Compound & Space group & Case & Theory & Total spin magnetic moment of the cell [μB] & Largest local spin magnetic moment μ$_{spin}$ [μB] \\
\hline
GeHf2O6 & C222 & N substituting for O (next to 2 Hf), 16.7% N & rSCAN & 1 & 0.291 \\
AlN & - & neutral V$_\text{Al}$ in a sheet, 32-site supercell & PBEsol & 3 & 0.577 \\
NaCl & - & Se$_\text{Cl}$, 1 out of 27 & PBEsol & 1 & 0.576 \\
Sn$_3$Ge$_2$SiN$_8$ & Pm, #6 & tin-site vanadium (site 1 of 3), x_V = 11.1% & r²SCAN & 0.999 & 0.944 \\